Relaxed structures from a DFT study of the reaction O-WCl3(OH)* + H2O → O-WCl2(OH)2* + HCl (co-reactant's ligand exchange; following O-H* + WCl5 → O-WCl4* + HCl and then O-WCl4* + H2O → O-WCl3(OH)* + HCl; the grafted W is bonded to one O and one OH of the surface) on α-cristobalite SiO2(101) with 4.9 single silanols per nm²

They can include metastable forms and reference structures, such as a clean host or a free molecule. Learned potentials proposed many of the starting structures, and made any amorphous part.

A slab (Cl3H16O65Si32W, net moment 1 μB), relaxed in r2SCAN+rVV10 with the first 40 atoms held:
117
Lattice="12.8567 0 0 -2.0524 12.6918 0 0 0 25" pbc="T T F"
H 7.08 2.814 6
H 3.353 5.987 6
H -0.375 9.16 6
H 8.755 12.333 6
H 1.73 0.184 6.474
H 10.859 3.357 6.474
H 7.132 6.53 6.474
H 3.405 9.703 6.474
O 5.86 1.102 7.332
O 2.133 4.275 7.332
O 11.262 7.448 7.332
O 7.535 10.621 7.332
Si 6.589 2.542 7.355
Si 2.862 5.715 7.355
Si -0.866 8.888 7.355
Si 8.264 12.061 7.355
Si 2.254 0.294 7.843
O 9.266 0.518 7.774
Si 11.383 3.467 7.843
O 5.539 3.691 7.774
Si 7.656 6.64 7.843
O 1.812 6.864 7.774
Si 3.929 9.813 7.843
O 10.942 10.037 7.774
O 0 2.816 7.898
O 9.129 5.989 7.898
O 5.402 9.162 7.898
O 1.675 12.335 7.898
Si 5.232 0.017 8.345
O 2.383 1.84 8.29
Si 1.505 3.19 8.345
O 11.512 5.013 8.29
Si 10.634 6.363 8.345
O 7.785 8.186 8.29
Si 6.907 9.536 8.345
O 4.058 11.358 8.29
O 7.806 2.577 8.414
O 4.078 5.75 8.414
O 0.351 8.923 8.414
O 9.48 12.096 8.414
Si 1.645 8.062 8.844
Si 9.104 1.717 8.861
O 10.407 2.672 8.866
Si 5.377 4.895 8.86
O 6.683 5.845 8.863
O 2.951 9.017 8.866
Si 10.786 11.238 8.856
O -0.776 12.201 8.86
O 5.216 0.672 9.823
O 1.512 3.849 9.811
O 10.63 6.996 9.829
O 6.989 10.174 9.82
O 1.399 7.458 10.318
O 8.905 1.15 10.368
O 5.177 4.374 10.38
O 10.667 10.657 10.36
O 0.034 2.205 11.229
Si 0.822 3.619 11.245
O 5.523 8.476 11.176
Si 6.312 9.889 11.247
Si 4.566 0.454 11.278
O 9.226 5.325 11.291
Si 9.98 6.761 11.285
O 1.7 11.743 11.277
O 5.26 11.088 11.532
O -0.193 4.828 11.575
O 8.957 7.965 11.625
O 3.591 1.67 11.674
Si 1.908 7.671 11.834
Si 9.369 1.331 11.915
Si 5.64 4.582 11.923
Si -1.764 10.909 11.907
O 3.385 7.048 12
O 7.106 3.959 12.149
O 2.058 9.251 12.147
O 10.856 0.759 12.151
O -1.66 12.484 12.233
O 9.431 2.887 12.328
Si 4.898 7.507 12.315
O -0.297 10.319 12.27
O 5.773 0.398 12.355
Si 12.402 1.158 12.376
O 1.989 3.656 12.356
Si 8.655 4.301 12.421
O 5.754 6.14 12.352
O 11.155 6.817 12.393
O 7.418 9.907 12.419
Si 1.275 10.632 12.373
Si -0.399 5.932 12.747
Si 5.011 12.195 12.674
O 8.343 0.467 12.848
Si 3.303 2.824 12.786
O 0.888 6.913 12.827
Si 8.783 9.093 12.787
O 10.006 10.148 12.817
O 4.585 3.804 12.871
O 5.002 8.373 13.697
O -0.22 1.837 13.835
O 1.78 11.247 13.818
O 8.835 4.984 13.884
H 4.937 10.343 13.942
O 4.613 11.267 14.02
H 0.68 1.79 14.188
O 2.861 2.195 14.211
H 9.735 5.046 14.23
O -0.743 5.204 14.156
H -0.346 4.347 14.34
H 8.344 7.531 14.325
H 4.262 8.277 14.33
O 8.686 8.427 14.251
H 3.529 1.761 14.763
Cl 2.542 8.883 15.404
W 2.775 11.302 15.398
Cl 5.352 0.881 15.496
O 4.053 10.937 16.688
Cl 0.974 11.541 16.747
H 4.434 10.098 16.961

A slab (Cl3H18O66Si32W, net moment 1 μB), relaxed in r2SCAN+rVV10 with the first 40 atoms held:
120
Lattice="12.8567 0 0 -2.0524 12.6918 0 0 0 25" pbc="T T F"
H 7.08 2.814 6
H 3.353 5.987 6
H -0.375 9.16 6
H 8.755 12.333 6
H 1.73 0.184 6.474
H 10.859 3.357 6.474
H 7.132 6.53 6.474
H 3.405 9.703 6.474
O 5.86 1.102 7.332
O 2.133 4.275 7.332
O 11.262 7.448 7.332
O 7.535 10.621 7.332
Si 6.589 2.542 7.355
Si 2.862 5.715 7.355
Si -0.866 8.888 7.355
Si 8.264 12.061 7.355
Si 2.254 0.294 7.843
O 9.266 0.518 7.774
Si 11.383 3.467 7.843
O 5.539 3.691 7.774
Si 7.656 6.64 7.843
O 1.812 6.864 7.774
Si 3.929 9.813 7.843
O 10.942 10.037 7.774
O 0 2.816 7.898
O 9.129 5.989 7.898
O 5.402 9.162 7.898
O 1.675 12.335 7.898
Si 5.232 0.017 8.345
O 2.383 1.84 8.29
Si 1.505 3.19 8.345
O 11.512 5.013 8.29
Si 10.634 6.363 8.345
O 7.785 8.186 8.29
Si 6.907 9.536 8.345
O 4.058 11.358 8.29
O 7.806 2.577 8.414
O 4.078 5.75 8.414
O 0.351 8.923 8.414
O 9.48 12.096 8.414
Si 9.109 1.72 8.849
Si 1.648 8.065 8.847
O 10.408 2.678 8.863
Si 5.378 4.891 8.856
O 6.678 5.85 8.863
O 2.953 9.019 8.868
Si 10.778 11.238 8.851
O -0.772 12.188 8.866
O 5.237 0.64 9.836
O 1.537 3.847 9.812
O 10.673 7.011 9.82
O 6.905 10.166 9.835
O 8.947 1.133 10.344
O 1.427 7.483 10.336
O 10.559 10.664 10.344
O 5.209 4.31 10.355
O 0.209 2.089 11.226
O 9.247 5.325 11.223
Si 4.648 0.396 11.317
Si 0.911 3.547 11.263
Si 10.031 6.74 11.27
O 5.548 8.486 11.321
Si 6.318 9.91 11.314
O 1.868 11.638 11.338
O -0.169 4.691 11.625
O 9.014 7.934 11.638
O 3.606 1.563 11.706
O 5.294 11.092 11.725
Si 9.495 1.352 11.854
Si 5.722 4.488 11.884
Si 1.955 7.611 11.855
Si -1.742 10.819 11.857
O 3.439 6.997 11.993
O -0.265 10.17 11.956
O 10.964 0.726 12.064
O 7.201 3.88 12.092
O 9.61 2.916 12.223
O 5.834 6.051 12.282
O 2.093 9.164 12.306
Si 1.249 10.539 12.345
O -1.582 12.369 12.28
O 5.862 0.458 12.383
Si 12.511 1.069 12.365
O 2.096 3.624 12.354
Si 8.743 4.272 12.353
O 11.206 6.74 12.383
Si 4.954 7.397 12.364
O 7.516 9.949 12.393
O 8.461 0.583 12.827
Si 3.382 2.749 12.798
O 4.694 3.696 12.846
Si -0.361 5.84 12.754
O 0.952 6.784 12.809
Si 8.813 9.067 12.78
O 10.11 10.03 12.844
Si 5.127 12.302 12.78
O -0.157 1.764 13.823
O 8.949 4.934 13.826
O 4.954 8.017 13.875
O 1.356 11.16 13.851
H 0.714 1.665 14.235
O 2.956 2.166 14.243
H 9.849 4.893 14.177
O -0.726 5.154 14.183
O 8.449 8.388 14.209
H 5.815 8.166 14.285
O 4.905 11.652 14.266
H -0.328 4.299 14.38
H 8.884 7.563 14.443
H 3.549 1.597 14.76
H 3.261 8.991 14.825
H 3.91 10.411 14.812
H 4.503 12.267 14.908
Cl 0.248 8.834 15.331
O 3.239 9.847 15.28
W 1.321 10.864 15.697
Cl 4.705 0.194 15.974
Cl -0.603 11.993 16.138
O 1.792 10.382 17.414
H 2.531 9.908 17.802

A slab (Cl3H18O66Si32W, net moment 1 μB), relaxed in r2SCAN+rVV10 with the first 40 atoms held:
120
Lattice="12.8567 0 0 -2.0524 12.6918 0 0 0 25" pbc="T T F"
H 7.08 2.814 6
H 3.353 5.987 6
H -0.375 9.16 6
H 8.755 12.333 6
H 1.73 0.184 6.474
H 10.859 3.357 6.474
H 7.132 6.53 6.474
H 3.405 9.703 6.474
O 5.86 1.102 7.332
O 2.133 4.275 7.332
O 11.262 7.448 7.332
O 7.535 10.621 7.332
Si 6.589 2.542 7.355
Si 2.862 5.715 7.355
Si -0.866 8.888 7.355
Si 8.264 12.061 7.355
Si 2.254 0.294 7.843
O 9.266 0.518 7.774
Si 11.383 3.467 7.843
O 5.539 3.691 7.774
Si 7.656 6.64 7.843
O 1.812 6.864 7.774
Si 3.929 9.813 7.843
O 10.942 10.037 7.774
O 0 2.816 7.898
O 9.129 5.989 7.898
O 5.402 9.162 7.898
O 1.675 12.335 7.898
Si 5.232 0.017 8.345
O 2.383 1.84 8.29
Si 1.505 3.19 8.345
O 11.512 5.013 8.29
Si 10.634 6.363 8.345
O 7.785 8.186 8.29
Si 6.907 9.536 8.345
O 4.058 11.358 8.29
O 7.806 2.577 8.414
O 4.078 5.75 8.414
O 0.351 8.923 8.414
O 9.48 12.096 8.414
Si 1.646 8.063 8.845
Si 9.106 1.719 8.859
O 10.407 2.674 8.864
Si 5.376 4.89 8.855
O 6.678 5.849 8.864
O 2.952 9.017 8.866
Si 10.788 11.239 8.856
O -0.776 12.203 8.86
O 5.221 0.68 9.818
O 1.511 3.869 9.799
O 10.632 7.011 9.824
O 6.937 10.155 9.833
O 1.406 7.462 10.32
O 8.925 1.155 10.367
O 5.189 4.305 10.351
O 10.681 10.66 10.364
O 0.049 2.226 11.224
Si 0.825 3.648 11.234
Si 4.567 0.48 11.276
O 9.182 5.367 11.262
Si 9.971 6.782 11.275
O 5.475 8.549 11.324
Si 6.28 9.949 11.288
O 1.726 11.756 11.282
O 3.568 1.687 11.645
O -0.2 4.85 11.559
O 8.965 7.999 11.63
O 5.27 11.179 11.571
Si 1.912 7.682 11.839
Si 9.401 1.372 11.905
Si 5.659 4.537 11.886
Si -1.731 10.928 11.905
O 3.379 7.035 12.015
O 7.125 3.922 12.146
O 2.075 9.262 12.14
O 10.877 0.78 12.161
O 5.792 6.11 12.219
O -1.64 12.505 12.219
O 9.496 2.938 12.281
O 2 3.707 12.334
O -0.268 10.343 12.28
O 5.764 0.469 12.365
Si 12.426 1.18 12.374
Si 8.666 4.319 12.395
O 11.133 6.819 12.398
Si 4.9 7.442 12.358
O 7.445 9.99 12.41
Si 1.31 10.652 12.389
Si -0.406 5.946 12.739
Si 5.016 12.294 12.712
Si 3.293 2.84 12.763
O 0.87 6.937 12.822
Si 8.788 9.146 12.761
O 10.036 10.167 12.821
O 8.358 0.563 12.857
O 4.595 3.797 12.854
O -0.18 1.856 13.831
O 1.812 11.268 13.829
O 8.876 5.008 13.856
O 5.025 8.009 13.877
O -0.749 5.205 14.144
O 4.659 11.483 14.11
H 0.736 1.846 14.15
O 2.813 2.213 14.175
H 9.775 4.976 14.21
O 8.572 8.499 14.237
H -0.336 4.354 14.327
H 8.641 7.543 14.332
H 4.175 8.181 14.349
H 5.396 10.951 14.528
H 3.455 1.744 14.737
H 5.964 9.041 14.861
Cl 2.544 8.847 15.324
O 6.23 9.827 15.393
H 7.194 9.773 15.428
W 2.759 11.263 15.452
Cl 5.115 0.892 15.642
H 4.939 10.409 16.532
O 4.114 10.928 16.635
Cl 0.981 11.308 16.843

A slab (Cl3H18O66Si32W, net moment 1 μB), relaxed in r2SCAN+rVV10 with the first 40 atoms held:
120
Lattice="12.8567 0 0 -2.0524 12.6918 0 0 0 25" pbc="T T F"
H 7.08 2.814 6
H 3.353 5.987 6
H -0.375 9.16 6
H 8.755 12.333 6
H 1.73 0.184 6.474
H 10.859 3.357 6.474
H 7.132 6.53 6.474
H 3.405 9.703 6.474
O 5.86 1.102 7.332
O 2.133 4.275 7.332
O 11.262 7.448 7.332
O 7.535 10.621 7.332
Si 6.589 2.542 7.355
Si 2.862 5.715 7.355
Si -0.866 8.888 7.355
Si 8.264 12.061 7.355
Si 2.254 0.294 7.843
O 9.266 0.518 7.774
Si 11.383 3.467 7.843
O 5.539 3.691 7.774
Si 7.656 6.64 7.843
O 1.812 6.864 7.774
Si 3.929 9.813 7.843
O 10.942 10.037 7.774
O 0 2.816 7.898
O 9.129 5.989 7.898
O 5.402 9.162 7.898
O 1.675 12.335 7.898
Si 5.232 0.017 8.345
O 2.383 1.84 8.29
Si 1.505 3.19 8.345
O 11.512 5.013 8.29
Si 10.634 6.363 8.345
O 7.785 8.186 8.29
Si 6.907 9.536 8.345
O 4.058 11.358 8.29
O 7.806 2.577 8.414
O 4.078 5.75 8.414
O 0.351 8.923 8.414
O 9.48 12.096 8.414
Si 9.109 1.72 8.848
Si 1.648 8.065 8.846
O 10.408 2.678 8.863
Si 5.378 4.891 8.856
O 6.678 5.85 8.863
O 2.953 9.019 8.868
Si 10.778 11.238 8.851
O -0.771 12.188 8.866
O 5.237 0.641 9.836
O 1.538 3.848 9.812
O 10.671 7.01 9.821
O 6.904 10.166 9.835
O 8.949 1.131 10.343
O 1.426 7.483 10.335
O 10.56 10.665 10.344
O 5.209 4.309 10.355
O 0.208 2.091 11.223
O 9.243 5.329 11.227
Si 4.649 0.397 11.317
Si 0.911 3.548 11.262
Si 10.03 6.742 11.272
O 5.548 8.487 11.325
Si 6.318 9.912 11.314
O 1.87 11.638 11.339
O -0.169 4.693 11.623
O 9.017 7.939 11.641
O 3.605 1.563 11.706
O 5.294 11.093 11.725
Si 9.497 1.352 11.852
Si 5.722 4.487 11.884
Si 1.955 7.61 11.855
Si -1.74 10.822 11.857
O 3.439 6.996 11.992
O -0.264 10.172 11.956
O 10.965 0.727 12.066
O 7.201 3.878 12.094
O 9.611 2.918 12.217
O 5.834 6.051 12.282
O 2.094 9.163 12.306
Si 1.251 10.539 12.345
O -1.579 12.372 12.278
O 5.863 0.46 12.384
Si 12.513 1.071 12.363
O 2.096 3.624 12.353
Si 8.743 4.272 12.354
O 11.206 6.741 12.384
Si 4.953 7.397 12.364
O 7.517 9.953 12.393
O 8.462 0.586 12.827
Si 3.381 2.75 12.798
O 4.693 3.697 12.846
Si -0.361 5.84 12.753
O 0.952 6.784 12.809
Si 8.815 9.073 12.782
O 10.112 10.036 12.846
Si 5.128 12.304 12.779
O -0.152 1.768 13.82
O 8.948 4.925 13.83
O 4.951 8.014 13.877
O 1.359 11.158 13.851
H 0.721 1.673 14.228
O 2.953 2.167 14.242
H 9.85 4.889 14.178
O -0.725 5.152 14.182
O 8.448 8.401 14.212
H 5.812 8.16 14.289
O 4.908 11.656 14.267
H -0.331 4.294 14.374
H 8.912 7.601 14.472
H 3.547 1.598 14.759
H 3.265 8.996 14.823
H 3.913 10.416 14.813
H 4.507 12.272 14.908
Cl 0.255 8.834 15.333
O 3.243 9.851 15.28
W 1.325 10.867 15.697
Cl 4.705 0.197 15.975
Cl -0.599 11.995 16.139
O 1.794 10.38 17.414
H 2.522 9.877 17.788

A slab (Cl3H16O65Si32W, net moment 1 μB), relaxed in r2SCAN+rVV10 with the first 40 atoms held:
117
Lattice="12.8567 0 0 -2.0524 12.6918 0 0 0 25" pbc="T T F"
H 7.08 2.814 6
H 3.353 5.987 6
H -0.375 9.16 6
H 8.755 12.333 6
H 1.73 0.184 6.474
H 10.859 3.357 6.474
H 7.132 6.53 6.474
H 3.405 9.703 6.474
O 5.86 1.102 7.332
O 2.133 4.275 7.332
O 11.262 7.448 7.332
O 7.535 10.621 7.332
Si 6.589 2.542 7.355
Si 2.862 5.715 7.355
Si -0.866 8.888 7.355
Si 8.264 12.061 7.355
Si 2.254 0.294 7.843
O 9.266 0.518 7.774
Si 11.383 3.467 7.843
O 5.539 3.691 7.774
Si 7.656 6.64 7.843
O 1.812 6.864 7.774
Si 3.929 9.813 7.843
O 10.942 10.037 7.774
O 0 2.816 7.898
O 9.129 5.989 7.898
O 5.402 9.162 7.898
O 1.675 12.335 7.898
Si 5.232 0.017 8.345
O 2.383 1.84 8.29
Si 1.505 3.19 8.345
O 11.512 5.013 8.29
Si 10.634 6.363 8.345
O 7.785 8.186 8.29
Si 6.907 9.536 8.345
O 4.058 11.358 8.29
O 7.806 2.577 8.414
O 4.078 5.75 8.414
O 0.351 8.923 8.414
O 9.48 12.096 8.414
Si 9.109 1.721 8.85
Si 1.648 8.065 8.847
O 10.408 2.678 8.862
Si 5.379 4.894 8.856
O 6.679 5.851 8.863
O 2.954 9.018 8.867
Si 10.775 11.237 8.852
O -0.772 12.185 8.866
O 5.242 0.617 9.846
O 1.538 3.834 9.822
O 10.665 7.019 9.816
O 6.928 10.155 9.831
O 8.944 1.148 10.348
O 1.439 7.473 10.334
O 10.527 10.671 10.343
O 5.202 4.348 10.368
O 0.167 2.095 11.221
O 9.203 5.353 11.208
Si 4.624 0.395 11.322
Si 0.888 3.544 11.265
Si 10.001 6.76 11.257
O 5.483 8.548 11.335
Si 6.29 9.959 11.293
O 1.783 11.671 11.349
O -0.186 4.701 11.611
O 8.985 7.96 11.613
O 5.302 11.188 11.605
O 3.616 1.611 11.658
Si 9.45 1.384 11.869
Si 5.69 4.541 11.903
Si 1.915 7.638 11.867
Si 11.06 10.83 11.863
O -0.325 10.182 11.964
O 10.916 0.759 12.11
O 7.164 3.937 12.135
O 3.402 7.043 12.08
O 9.569 2.954 12.224
O 5.795 6.11 12.309
O 2.037 9.196 12.285
O -1.64 12.38 12.288
O 5.803 0.432 12.428
Si 12.47 1.088 12.373
O 2.05 3.597 12.388
Si 8.715 4.314 12.36
O 11.17 6.746 12.375
Si 4.92 7.457 12.38
O 7.464 9.965 12.399
Si 1.181 10.568 12.369
Si -0.396 5.845 12.741
O 8.394 0.64 12.83
Si 3.374 2.754 12.784
O 0.911 6.795 12.802
Si 8.761 9.075 12.768
Si 5.103 12.296 12.771
O 4.645 3.754 12.851
O 10.05 10.046 12.851
O -0.164 1.79 13.826
O 8.946 5.001 13.818
O 4.987 8.108 13.908
O 1.343 11.174 13.874
H 0.732 1.738 14.187
O 3.006 2.098 14.221
H 9.848 4.951 14.166
O -0.768 5.155 14.166
H 5.873 8.337 14.228
O 8.377 8.359 14.176
O 4.979 11.483 14.16
H -0.379 4.296 14.363
H 8.748 7.49 14.359
H 3.595 1.45 14.631
H 3.943 8.852 14.746
H 4.533 11.919 14.897
Cl 0.096 8.87 15.071
O 3.27 9.299 15.387
W 1.829 10.316 15.513
Cl 2.671 12.475 16.028
Cl 1.079 10.316 17.674

A slab (Cl2H17O66Si32W, net moment 1 μB), relaxed in r2SCAN+rVV10 with the first 40 atoms held:
118
Lattice="12.8567 0 0 -2.0524 12.6918 0 0 0 25" pbc="T T F"
H 7.08 2.814 6
H 3.353 5.987 6
H -0.375 9.16 6
H 8.755 12.333 6
H 1.73 0.184 6.474
H 10.859 3.357 6.474
H 7.132 6.53 6.474
H 3.405 9.703 6.474
O 5.86 1.102 7.332
O 2.133 4.275 7.332
O 11.262 7.448 7.332
O 7.535 10.621 7.332
Si 6.589 2.542 7.355
Si 2.862 5.715 7.355
Si -0.866 8.888 7.355
Si 8.264 12.061 7.355
Si 2.254 0.294 7.843
O 9.266 0.518 7.774
Si 11.383 3.467 7.843
O 5.539 3.691 7.774
Si 7.656 6.64 7.843
O 1.812 6.864 7.774
Si 3.929 9.813 7.843
O 10.942 10.037 7.774
O 0 2.816 7.898
O 9.129 5.989 7.898
O 5.402 9.162 7.898
O 1.675 12.335 7.898
Si 5.232 0.017 8.345
O 2.383 1.84 8.29
Si 1.505 3.19 8.345
O 11.512 5.013 8.29
Si 10.634 6.363 8.345
O 7.785 8.186 8.29
Si 6.907 9.536 8.345
O 4.058 11.358 8.29
O 7.806 2.577 8.414
O 4.078 5.75 8.414
O 0.351 8.923 8.414
O 9.48 12.096 8.414
Si 1.652 8.062 8.85
Si 9.106 1.719 8.855
O 10.406 2.676 8.864
Si 5.377 4.89 8.852
O 6.677 5.85 8.863
O 2.95 9.024 8.863
Si 10.785 11.237 8.857
O -0.776 12.199 8.861
O 5.216 0.683 9.816
O 1.497 3.864 9.804
O 10.637 7.013 9.822
O 6.916 10.196 9.817
O 5.195 4.292 10.342
O 1.483 7.453 10.335
O 8.926 1.145 10.36
O 10.648 10.657 10.362
Si 0.811 3.676 11.246
Si 4.526 0.516 11.262
O 0.025 2.259 11.263
O 9.147 5.412 11.271
Si 9.951 6.819 11.265
O 5.427 8.593 11.257
Si 6.23 9.998 11.256
O 1.655 11.811 11.276
O 3.553 1.752 11.601
O -0.2 4.897 11.557
O 8.953 8.054 11.573
O 5.215 11.221 11.561
Si 9.393 1.395 11.894
Si 5.654 4.552 11.875
Si 1.928 7.732 11.869
Si 11.079 10.927 11.907
O 5.791 6.137 12.15
O 2.046 9.321 12.111
O 10.857 0.798 12.189
O 9.492 2.966 12.23
O 7.116 3.944 12.169
O 3.396 7.138 12.185
O -1.678 12.506 12.205
O 1.986 3.745 12.348
O -0.315 10.342 12.272
O 5.714 0.505 12.365
Si 12.41 1.19 12.396
Si 8.661 4.341 12.395
O 11.105 6.856 12.398
Si 4.955 7.493 12.352
O 7.389 10.032 12.383
Si 1.255 10.695 12.379
Si -0.419 5.998 12.731
Si 8.719 9.171 12.727
Si 4.98 12.35 12.694
O 8.325 0.61 12.846
Si 3.285 2.871 12.756
O 4.581 3.839 12.85
O 0.851 6.997 12.822
O 9.989 10.163 12.833
O 5.24 8.091 13.846
O 1.749 11.268 13.824
O -0.182 1.828 13.864
O 8.904 4.985 13.868
O -0.769 5.27 14.142
H 6.164 8.148 14.135
O 8.332 8.453 14.138
O 4.629 11.579 14.121
H 0.741 1.835 14.165
O 2.826 2.207 14.151
H 9.813 4.952 14.197
H -0.263 4.495 14.404
H 8.822 7.67 14.409
H 3.428 1.675 14.71
H 3.908 8.846 14.687
H 5.339 11.408 14.751
O 3.065 9.143 15.091
W 2.693 10.95 15.429
Cl 4.587 0.624 16.021
O 4.157 11.005 16.64
Cl 0.963 10.391 16.759
H 4.316 11.85 17.078

A slab (Cl2H17O66Si32W, net moment 1 μB), relaxed in r2SCAN+rVV10 with the first 40 atoms held:
118
Lattice="12.8567 0 0 -2.0524 12.6918 0 0 0 25" pbc="T T F"
H 7.08 2.814 6
H 3.353 5.987 6
H -0.375 9.16 6
H 8.755 12.333 6
H 1.73 0.184 6.474
H 10.859 3.357 6.474
H 7.132 6.53 6.474
H 3.405 9.703 6.474
O 5.86 1.102 7.332
O 2.133 4.275 7.332
O 11.262 7.448 7.332
O 7.535 10.621 7.332
Si 6.589 2.542 7.355
Si 2.862 5.715 7.355
Si -0.866 8.888 7.355
Si 8.264 12.061 7.355
Si 2.254 0.294 7.843
O 9.266 0.518 7.774
Si 11.383 3.467 7.843
O 5.539 3.691 7.774
Si 7.656 6.64 7.843
O 1.812 6.864 7.774
Si 3.929 9.813 7.843
O 10.942 10.037 7.774
O 0 2.816 7.898
O 9.129 5.989 7.898
O 5.402 9.162 7.898
O 1.675 12.335 7.898
Si 5.232 0.017 8.345
O 2.383 1.84 8.29
Si 1.505 3.19 8.345
O 11.512 5.013 8.29
Si 10.634 6.363 8.345
O 7.785 8.186 8.29
Si 6.907 9.536 8.345
O 4.058 11.358 8.29
O 7.806 2.577 8.414
O 4.078 5.75 8.414
O 0.351 8.923 8.414
O 9.48 12.096 8.414
Si 1.652 8.062 8.849
Si 9.106 1.719 8.855
O 10.407 2.676 8.864
Si 5.377 4.89 8.852
O 6.677 5.85 8.863
O 2.95 9.023 8.864
Si 10.785 11.237 8.858
O -0.776 12.199 8.861
O 5.217 0.687 9.812
O 1.503 3.861 9.806
O 10.641 7.014 9.821
O 6.905 10.195 9.819
O 5.194 4.294 10.343
O 1.478 7.446 10.332
O 8.928 1.148 10.361
O 10.65 10.659 10.364
Si 0.819 3.664 11.248
Si 4.536 0.513 11.261
O 0.035 2.246 11.258
O 9.149 5.409 11.261
Si 9.955 6.814 11.262
O 5.433 8.587 11.274
Si 6.231 9.995 11.265
O 1.673 11.802 11.272
O 3.553 1.74 11.604
O -0.196 4.882 11.56
O 8.957 8.048 11.573
O 5.211 11.212 11.582
Si 9.399 1.399 11.894
Si 5.657 4.549 11.876
Si 1.927 7.718 11.864
Si 11.085 10.921 11.909
O 2.053 9.306 12.106
O 10.862 0.798 12.184
O 9.502 2.97 12.232
O 7.121 3.94 12.163
O 5.793 6.132 12.161
O 3.394 7.119 12.175
O -1.675 12.498 12.219
O -0.304 10.339 12.264
O 5.728 0.514 12.355
Si 12.415 1.184 12.395
O 1.989 3.729 12.356
Si 8.664 4.342 12.389
O 11.108 6.844 12.397
Si 4.949 7.484 12.36
O 7.402 10.032 12.379
Si 1.268 10.683 12.369
Si -0.418 5.984 12.732
Si 8.724 9.165 12.727
Si 4.99 12.355 12.702
O 8.332 0.619 12.848
Si 3.292 2.86 12.761
O 4.587 3.83 12.849
O 0.851 6.985 12.82
O 10.001 10.151 12.835
O 1.766 11.253 13.815
O -0.18 1.833 13.86
O 8.903 4.996 13.859
O 5.206 8.076 13.862
O -0.767 5.256 14.143
H 6.129 8.187 14.134
O 8.335 8.442 14.136
O 4.669 11.583 14.133
H 0.74 1.827 14.17
O 2.848 2.194 14.16
H 9.81 4.956 14.194
H -0.285 4.458 14.383
H 8.792 7.63 14.375
H 3.466 1.671 14.71
H 3.808 8.817 14.694
H 5.239 11.755 14.895
O 2.985 9.131 15.121
W 2.713 10.982 15.426
Cl 4.742 0.635 15.959
O 4.215 10.958 16.607
Cl 0.992 10.501 16.797
H 4.542 10.09 16.865

A slab (Cl2H17O66Si32W, net moment 1 μB), relaxed in r2SCAN+rVV10 with the first 40 atoms held:
118
Lattice="12.8567 0 0 -2.0524 12.6918 0 0 0 25" pbc="T T F"
H 7.08 2.814 6
H 3.353 5.987 6
H -0.375 9.16 6
H 8.755 12.333 6
H 1.73 0.184 6.474
H 10.859 3.357 6.474
H 7.132 6.53 6.474
H 3.405 9.703 6.474
O 5.86 1.102 7.332
O 2.133 4.275 7.332
O 11.262 7.448 7.332
O 7.535 10.621 7.332
Si 6.589 2.542 7.355
Si 2.862 5.715 7.355
Si -0.866 8.888 7.355
Si 8.264 12.061 7.355
Si 2.254 0.294 7.843
O 9.266 0.518 7.774
Si 11.383 3.467 7.843
O 5.539 3.691 7.774
Si 7.656 6.64 7.843
O 1.812 6.864 7.774
Si 3.929 9.813 7.843
O 10.942 10.037 7.774
O 0 2.816 7.898
O 9.129 5.989 7.898
O 5.402 9.162 7.898
O 1.675 12.335 7.898
Si 5.232 0.017 8.345
O 2.383 1.84 8.29
Si 1.505 3.19 8.345
O 11.512 5.013 8.29
Si 10.634 6.363 8.345
O 7.785 8.186 8.29
Si 6.907 9.536 8.345
O 4.058 11.358 8.29
O 7.806 2.577 8.414
O 4.078 5.75 8.414
O 0.351 8.923 8.414
O 9.48 12.096 8.414
Si 1.646 8.061 8.845
Si 9.105 1.718 8.857
O 10.407 2.673 8.866
Si 5.377 4.895 8.859
O 6.682 5.846 8.863
O 2.951 9.018 8.867
Si 10.785 11.238 8.853
O -0.775 12.199 8.861
O 5.231 0.679 9.819
O 1.521 3.841 9.816
O 10.63 6.998 9.828
O 6.963 10.171 9.825
O 1.406 7.449 10.316
O 8.917 1.14 10.361
O 5.181 4.363 10.374
O 10.647 10.655 10.353
O 0.047 2.196 11.234
O 5.533 8.459 11.204
O 1.741 11.717 11.242
Si 4.567 0.449 11.267
Si 0.838 3.609 11.254
O 9.223 5.333 11.293
Si 9.986 6.766 11.288
Si 6.307 9.877 11.263
O -0.177 4.818 11.582
O 8.966 7.97 11.636
O 5.247 11.07 11.573
O 3.571 1.646 11.661
Si 1.921 7.656 11.833
Si 9.395 1.336 11.9
Si 5.65 4.558 11.916
Si -1.753 10.898 11.891
O 3.395 7.026 12.003
O 7.118 3.933 12.137
O 2.079 9.234 12.144
O 10.872 0.749 12.151
O -0.282 10.294 12.202
O -1.64 12.472 12.225
O 9.461 2.892 12.303
Si 4.906 7.481 12.34
Si 1.286 10.615 12.34
O 5.776 0.431 12.355
Si 12.422 1.143 12.377
O 2.001 3.638 12.372
Si 8.664 4.295 12.413
O 5.762 6.112 12.355
O 11.165 6.81 12.39
O 7.433 9.919 12.416
Si -0.39 5.926 12.75
Si 5.016 12.222 12.664
O 8.35 0.491 12.833
Si 3.31 2.792 12.793
O 0.898 6.907 12.828
Si 8.794 9.104 12.792
O 10.029 10.144 12.821
O 4.606 3.76 12.859
O 5.028 8.319 13.73
O -0.198 1.812 13.84
O 1.744 11.244 13.777
O 8.829 4.95 13.888
O 4.6 11.43 14.084
H 0.701 1.757 14.196
O 2.918 2.153 14.221
H 9.728 5.057 14.225
O -0.741 5.203 14.16
H 4.999 10.545 14.161
O 8.701 8.458 14.266
H -0.335 4.352 14.353
H 8.22 7.634 14.377
H 4.28 8.298 14.358
H 3.591 1.652 14.727
H 5.736 1.057 14.952
O 4.915 0.695 15.309
W 2.664 11.467 15.392
Cl 2.649 9.024 15.536
O 3.943 11.315 16.74
Cl 0.813 11.695 16.667
H 4.293 10.484 17.075
